{"formula": "KTaWO6", "sg": "No. 46", "xc": "DFT (r2SCAN)", "volume per atom [Å^3/atom]": 16}
{"formula": "LaZrAs", "sg": "I4/mmm", "case": "no spin", "xc": "DFT (r2SCAN)", "volume per atom [Å^3/atom]": 25}